First-principles data

DFT (r2SCAN) run on AcHgO6I (space group P312), neutral Cu interstitial, 27-atom cell, from the pure elements finished: defect formation energy = 2.47 eV
r2SCAN+rVV10 run on P₂WO₈ (space group No. 164), ultrathin sheet, 2-layer finished: ionization energy = 10.12 eV
vdW-DF-C09 run on AgCu (space group P4/mmm), (110) surface, 8.2 Å film (remark: doubtful) finished: density of states within about 0.2 eV of the Fermi level = 0.325 states/eV per atom
DFT (r2SCAN) run on MoTa₄S₁₀ (space group No. 160), Ta-site vanadium (site 4 of 4), 25% V doping finished: density of states within about 0.4 eV of the Fermi level = 0.344 states/eV per atom, spin polarisation near the Fermi level = -22.42 %, net spin moment of the cell = 2.799 μB, largest spin moment on one atom = 1.043 μB